First-principles data

Within GGA-PBEsol, LaIr2Si2 (P4/nmm) (-1% uniaxial strain along [001]) is found to have a mean transverse strain of 0.334 %.
Within GGA-PBEsol, trigonal CdO₂Zn (P3m1, No. 156) (uniaxial strain ε = -2% along [0001]) is found to have a mean transverse strain of 0.860 %.
Hf2ZrNbO8 (P-4m2) (-0.75% uniaxial strain along [110]) was studied in r²SCAN, where its mean transverse strain equals 0.186 %.
rhombohedral Cd₂SeTe₄Zn₃ (R3m, No. 160) (uniaxial strain ε = -2.4% along [1-100]) was studied in GGA-PBEsol, where its mean transverse strain equals 0.756 %.